DFT results

LaInO₃ (110) on a Sb₂Te₃ (0001) substrate; r2SCAN+rVV10 with HSE06 band edges; VBO (LaInO₃ relative to Sb₂Te₃) -1.50 eV; CBO (LaInO₃ relative to Sb₂Te₃) 2.64 eV
Tb/CdZnTe₂ (001) interface; r2SCAN; interfacial energy -2.04 J/m²
Ag (110)/AgAlSe₂ (101) interface; r2SCAN+rVV10; shortest interatomic distance across the interface 2.61 angstrom; potential step due to the interface dipole -0.846 eV
Pbcn W2C(111) on Pnma NiSi(011); r2SCAN+rVV10; work per unit area to separate the interface into two free surfaces 4.02 J/m²; shortest interatomic distance across the interface 1.95 angstrom; Φ(W₂C) − Φ(NiSi) -0.357 eV
P4/mbm Ta3B2(100) on Fm-3m Rb2Te(110); r2SCAN+rVV10 (remark: this method failed a lab check: work of separation); work per unit area to separate the interface into two free surfaces 1.20 J/m²
PbS (110)/CuInS₂ (101) interface; r2SCAN+rVV10; work per unit area to separate the interface into two free surfaces 0.762 J/m²; shortest interatomic distance across the interface 2.49 angstrom; potential step due to the interface dipole -1.14 eV
VRh₃ (110)/Ca₃SiO (001) interface; r2SCAN+rVV10; shortest interatomic distance across the interface 2.31 angstrom; potential step due to the interface dipole 2.28 eV
Pm-3n Nb3Pt(110) on P21/m ZrS3(001); r2SCAN+rVV10 (remark: this method failed a lab check: work of separation); work per unit area to separate the interface into two free surfaces 3.00 J/m²
Ti₂AlC (0001) on top of AlAs (110), coincidence cell 3; r2SCAN+rVV10 with HSE06 band edges (remark: this method failed a lab check: a barrier's change between two metals on one substrate); Schottky barrier to the conduction band 0.624 eV; Schottky barrier to the valence band 1.36 eV
ThTe (110) on top of CuScO₂ (112̄0); r2SCAN+rVV10 with HSE06 band edges (remark: this method failed a lab check: a barrier's change between two metals on one substrate); Schottky barrier to the conduction band 0.640 eV; Schottky barrier to the valence band 3.01 eV
Bi₂Al₄O₉ (100) on a cubic GeTe (110) substrate; r2SCAN+rVV10 with HSE06 band edges; VBO (Bi₂Al₄O₉ relative to GeTe) -2.68 eV; CBO (Bi₂Al₄O₉ relative to GeTe) 0.898 eV
monolayer SnS2 on Ni(111); r2SCAN+rVV10 with HSE06 band edges (remark: the sheet didn't stay whole; this method failed a lab check: a barrier's change between two contacts, against spectra); Schottky barrier to the conduction band 0.325 eV; Schottky barrier to the valence band 2.14 eV